Calculated properties

CaRh3GaGe (space group P-6m2) | r²SCAN (remark: metallic, and in good metals electrons carry most of the heat) | bulk/shear modulus ratio: 1.96 | vl: 5.54 km/s | speed of sound (transverse waves): 3.05 km/s | average sound velocity: 3.40 km/s | Debye temperature: 393 K | minimum phonon thermal conductivity: 0.98 W/m-K
C12H20N4O12P4 (space group P-1) | r²SCAN+rVV10 | bulk/shear modulus ratio: 2.72 | vl: 4.35 km/s | speed of sound (transverse waves): 2.16 km/s | average sound velocity: 2.42 km/s | Debye temperature: 341 K | minimum phonon thermal conductivity: 1.1 W/m-K
Sc4Pt2Ag (space group R-3m) | r²SCAN (remark: metallic, and in good metals electrons carry most of the heat) | bulk/shear modulus ratio: 3.49 | vl: 4.34 km/s | speed of sound (transverse waves): 1.98 km/s | average sound velocity: 2.23 km/s | Debye temperature: 244 K | minimum phonon thermal conductivity: 0.63 W/m-K
ZrZn4 (space group Fm-3m) | r²SCAN (remark: metallic, and in good metals electrons carry most of the heat) | bulk/shear modulus ratio: 1.72 | vl: 4.87 km/s | speed of sound (transverse waves): 2.79 km/s | average sound velocity: 3.10 km/s | Debye temperature: 369 K | minimum phonon thermal conductivity: 0.93 W/m-K
HfNi4Ga (space group F-43m) | r²SCAN (remark: metallic, and in good metals electrons carry most of the heat) | bulk/shear modulus ratio: 2.71 | vl: 5.24 km/s | speed of sound (transverse waves): 2.61 km/s | average sound velocity: 2.92 km/s | Debye temperature: 374 K | minimum phonon thermal conductivity: 1.1 W/m-K
LaRhGa4Ge2 (space group P4/mmm) | r²SCAN (remark: metallic, and in good metals electrons carry most of the heat) | bulk/shear modulus ratio: 3.05 | vl: 4.30 km/s | speed of sound (transverse waves): 2.06 km/s | average sound velocity: 2.31 km/s | Debye temperature: 258 K | minimum phonon thermal conductivity: 0.66 W/m-K
ternary skutterudite Ge3Ir2S3 (space group R-3) | r²SCAN | bulk/shear modulus ratio: 1.53 | vl: 5.59 km/s | speed of sound (transverse waves): 3.30 km/s | average sound velocity: 3.66 km/s | Debye temperature: 415 K | minimum phonon thermal conductivity: 0.98 W/m-K
Y2Rh3In (space group P-3m1) | r²SCAN (remark: metallic, and in good metals electrons carry most of the heat) | bulk/shear modulus ratio: 2.82 | vl: 4.64 km/s | speed of sound (transverse waves): 2.28 km/s | average sound velocity: 2.56 km/s | Debye temperature: 287 K | minimum phonon thermal conductivity: 0.73 W/m-K
CH5FO4PSc (space group P212121) | r²SCAN+rVV10 | bulk/shear modulus ratio: 0.86 | vl: 5.15 km/s | speed of sound (transverse waves): 3.48 km/s | average sound velocity: 3.79 km/s | Debye temperature: 527 K | minimum phonon thermal conductivity: 1.5 W/m-K
In2S3 (indium sulphide) (space group Imm2) | r²SCAN+rVV10 | bulk/shear modulus ratio: 2.09 | vl: 3.41 km/s | speed of sound (transverse waves): 1.84 km/s | average sound velocity: 2.06 km/s | Debye temperature: 207 K | minimum phonon thermal conductivity: 0.45 W/m-K
ScZrPd2 (space group P4/mmm) | r²SCAN (remark: metallic, and in good metals electrons carry most of the heat) | bulk/shear modulus ratio: 4.48 | vl: 4.60 km/s | speed of sound (transverse waves): 1.91 km/s | average sound velocity: 2.16 km/s | Debye temperature: 244 K | minimum phonon thermal conductivity: 0.68 W/m-K
La2FeCoGe2C (space group Cm) | r²SCAN (remark: metallic, and in good metals electrons carry most of the heat) | bulk/shear modulus ratio: 1.75 | vl: 4.61 km/s | speed of sound (transverse waves): 2.63 km/s | average sound velocity: 2.92 km/s | Debye temperature: 327 K | minimum phonon thermal conductivity: 0.78 W/m-K
CaMg5Sn6 (space group Immm) | r²SCAN (remark: metallic, and in good metals electrons carry most of the heat) | bulk/shear modulus ratio: 3.49 | vl: 3.67 km/s | speed of sound (transverse waves): 1.67 km/s | average sound velocity: 1.88 km/s | Debye temperature: 194 K | minimum phonon thermal conductivity: 0.47 W/m-K
ScRh6Ge4 (space group P-6m2) | r²SCAN (remark: metallic, and in good metals electrons carry most of the heat) | bulk/shear modulus ratio: 2.67 | vl: 5.62 km/s | speed of sound (transverse waves): 2.81 km/s | average sound velocity: 3.15 km/s | Debye temperature: 380 K | minimum phonon thermal conductivity: 1.0 W/m-K
ZnGa2Se4 (zinc selenogallate) (space group P-42m) | r²SCAN | bulk/shear modulus ratio: 1.67 | vl: 4.16 km/s | speed of sound (transverse waves): 2.40 km/s | average sound velocity: 2.66 km/s | Debye temperature: 275 K | minimum phonon thermal conductivity: 0.60 W/m-K
WNi9Al2 (space group P4/mmm) | r²SCAN (remark: metallic, and in good metals electrons carry most of the heat) | bulk/shear modulus ratio: 2.03 | vl: 6.22 km/s | speed of sound (transverse waves): 3.39 km/s | average sound velocity: 3.78 km/s | Debye temperature: 504 K | minimum phonon thermal conductivity: 1.4 W/m-K